DFT results

According to PBE, BiIn3Pd8 (No. 187) has a cell length a of 4.621 Å, a lattice constant c of 11.44 Å, a D_calc of 11.03 g/cc and a mean nearest-neighbour distance of 2.718 Å.
At the r2SCAN level, Si7C6Ge (No. 8) (under 8 GPa pressure) shows a distance from silicon to the furthest atom in its first coordination sphere of 2.280 Å and a volumetric change of -5.611 %.
According to PET-OMAD-S (machine-learned potential), GeSi5N8 (No. 6) (uniaxially strained by +2% along [010]) has a cell volume per atom of 11 A^3/atom.
At the PBEsol level, YSeH (No. 187) (uniaxially strained by +1.2% along [11-20]) shows a cell volume per atom of 16 A^3/atom.